Calculated properties

Formula  Symmetry  Method  Remark  Formation enthalpy [eV/atom]  lab value
D019 MoRh3  P63/mmc  PET-OMAD-S (machine-learned potential)  -  -0.28  -
SrPd4O8  R-3m  r²SCAN+rVV10  -  -0.85  -
cubic MgScRh<sub>4</sub>  F-43m  r²SCAN+rVV10  -  -0.51  -
triclinic SiO<sub>2</sub> (silicon(IV) oxide)  P1  HSE  doubtful: it includes the strain energy of another functional's geometry  -2.89  SiO2 (cristobalite): formation enthalpy = -909.5 kJ/mol (298 K, marked uncertain)
trigonal InGa<sub>2</sub>AlP<sub>4</sub>  P3m1  r²SCAN  -  -0.51  -
monoclinic Bi<sub>4</sub>Te<sub>4</sub>SeS  P2/m  optB86b-vdW  -  -0.32  -
tetragonal Cd<sub>4</sub>SbAsI<sub>2</sub>  I-4  PET-MAD-S 1.6 (machine-learned potential)  -  -0.41  -
rhombohedral Sr<sub>2</sub>PdPt  R3m  r²SCAN+D3(BJ)  -  -0.57  -
cubic LiCo<sub>2</sub>Si  Fm-3m  r²SCAN  -  -0.31  -
LaSc3  Cmmm  MACE-MPA-0 (machine-learned potential)  -  0.08  -
cubic ScCu<sub>5</sub>  F-43m  MACE-MPA-0 (machine-learned potential)  -  -0.17  -
orthorhombic WZrSiGe  Pmm2  vdW-DF-cx  doubtful: it includes the strain energy of another functional's geometry  -0.20  -